Simulation summary

crystal & space group & case & functional & mean electron effective mass [electron masses] \\
\hline
ScGaN2 & No. 115 & +3% uniaxial strain along [100] & GLLB-SC & 0.30 \\